First-principles data

Calculations on N2H4 adsorbed at Ru(0001) with 1.3 nm⁻² of pre-adsorbed chd (1.59 nm² cell, chd: 1,3-cyclohexadiene) with optB88-vdW//rev-vdW-DF2 (remark: the same calculation in rev-vdW-DF2 missed its lab check on clean surfaces; the search may have missed a lower arrangement of the layer; the clean surface's cell may differ in width) yield a change in adsorption energy from the clean surface (positive if weaker) of 0.35 eV.
With rev-vdW-DF2, we obtain for TiBr4 adsorbed on the Al-terminated (110) face of Al3Ti after preadsorption of 5.7 C2H5 species per nm² (lateral cell area: 1.4 nm²) (remark: this method missed its lab check on clean surfaces; the program warned about an electronic state; it binds differently on the clean surface) a change in adsorption energy from the clean surface (positive if weaker) of 1.91 eV.
With RPBE//rev-vdW-DF2, we obtain for Co(tmeda)Cl2 adsorbed on Si-terminated CoSi2(111) precovered with 8.1 Cl per nm² (1.49 nm² cell, tmeda: tetramethylethylenediamine) (remark: the same calculation in rev-vdW-DF2 missed its lab check on clean surfaces; the surface itself rearranges; an adsorbed state may be short-lived; the clean surface was searched harder than the layer; it binds differently on the clean surface) a change in adsorption energy from the clean surface (positive if weaker) of 0.17 eV.
Calculations on Si3H8 adsorbed on Si-terminated tetragonal MoSi2(112) precovered with 3.6 (Cp) per nm² (lateral cell area: 1.65 nm²) with optB88-vdW//rev-vdW-DF2 (remark: the same calculation in rev-vdW-DF2 missed its lab check on clean surfaces; the search may have missed a lower arrangement of the layer; the clean surface's cell may differ in width) yield a change in adsorption energy from the clean surface (positive if weaker) of 0.07 eV.